DFT results

MnGe2O6 (P42/mnm) by r2SCAN+U => hydrostatic pressure coefficient of the energy gap 32.6 meV/GPa, calculated ∂Eg/∂(ln V) -8.04 eV, calculated hydrostatic deformation potential of the lowest direct gap (dE/d ln V) -8.04 eV, d ln M/d ln V 0.46, modulus of hydrostatic compression 247 GPa
Rb2Au2Pb (C2/c) by DFT-r2SCAN => nearest-neighbour Au–Au distance 2.83 Å, first-neighbor distance r(Au–Pb) 2.90 Å, first-neighbor distance r(Rb–Au) 3.43 Å
La3GaO (C2/m) by r2SCAN+rVV10 => average volume per atom 29.0 A^3/atom
Ti3Ni2Ru (P4/mmm), Mössbauer hyperfine parameters of 99Ru by DFT-r2SCAN => Ru Mössbauer isomer shift with respect to ruthenium metal 0.10 mm/s, signed quadrupole coupling constant (QCC) of Ru 0.14 mm/s, ruthenium electric field gradient (Vzz) 1.87 ×10²¹ V/m², EFG asymmetry parameter η at the Ru site 0.00
RbTl2CdCl5 (Immm) by r2SCAN+rVV10 shifted to the HSE06 gap => direct-transition absorption onset at α = 1 × 10⁴ cm⁻¹ 4.19 eV, calculated onset energy in excess of the band gap Eg 0.14 eV, direct-transition absorption onset at α = 10 × 10⁴ cm⁻¹ 5.03 eV, α_dir(589 nm) 0.00 per μm, ideal solar cell efficiency for a 0.5 μm thick absorber with direct absorption only 0.0 %
C5H9CuNO5 (P-1) by r2SCAN+rVV10 => N 2p PDOS per atom integrated over occupied states 2.9, VBM-referenced center of mass of the occupied N 2p partial DOS -4.48 eV, H 1s PDOS per atom integrated over occupied states 0.7, VBM-referenced center of mass of the occupied H 1s partial DOS -5.54 eV, Cu 3d PDOS per atom integrated over occupied states 9.3, VBM-referenced center of mass of the occupied Cu 3d partial DOS -2.14 eV
SnGe4Te5 (Immm) by r2SCAN+rVV10 => Sn-5s N(EF) per eV per Sn atom 0.001, Sn-5p N(EF) per eV per Sn atom 0.008, Ge-4s N(EF) per eV per Ge atom 0.00, Ge-4p N(EF) per eV per Ge atom 0.013, Te-5s N(EF) per eV per Te atom 0.00, Te-5p N(EF) per eV per Te atom 0.001
CaLaPt2 (Amm2) by DFT-r2SCAN => σ_abs/V for a small spherical nanoparticle in water at λ = 400–700 nm 13 μm²/μm³, σ_abs/V for a small spherical nanoparticle in water at λ = 700–1350 nm 7.3 μm²/μm³
MnH2Se2 (C2/m) by r2SCAN+rVV10 => optical reflectivity R at 450 nm 35 %, optical reflectivity R at 550 nm 31 %, optical reflectivity R at 633 nm 34 %, optical reflectivity R at 650 nm 35 %
Ca2Au6Si (Fm-3m) by DFT-r2SCAN => optical reflectivity R at 450 nm 73 %, optical reflectivity R at 550 nm 65 %, optical reflectivity R at 633 nm 66 %, optical reflectivity R at 650 nm 66 %
LiNiN (Pmc21) by DFT-HSE06 => calculated direct gap Eg^dir 2.46 eV
PuIBrCl (Imm2) by r2SCAN+rVV10 => Pu 6d PDOS per atom integrated over occupied states 1.8, Pu 5f PDOS per atom integrated over occupied states 5.3, VBM-referenced center of mass of the occupied Pu 5f partial DOS -0.66 eV, I 5p PDOS per atom integrated over occupied states 5.1, VBM-referenced center of mass of the occupied I 5p partial DOS -2.01 eV, Br 4p PDOS per atom integrated over occupied states 5.2
C20H15BrO3S (P21) by r2SCAN+rVV10 => ΔE(VB1–VB2) 0.00 eV
CaZn2Ga3 (Immm) by DFT-r2SCAN => Re εr at 633 nm wavelength -15, imaginary part of the dielectric function at 633 nm 27
ScMg6Ag (P4/mmm) by DFT-r2SCAN (remark: metallic, and in good metals electrons carry most of the heat) => K/G 1.68, longitudinal sound velocity vL 5.42 km s⁻¹, shear sound velocity 3.13 km s⁻¹, vm 3.47 km s⁻¹, Debye temperature θD 373 K, glass limit of κ_lat 0.85 W/(m·K)
C15H14BrN3O2S (P-1) by r2SCAN+rVV10 => ΔE(VB1–VB2) 0.01 eV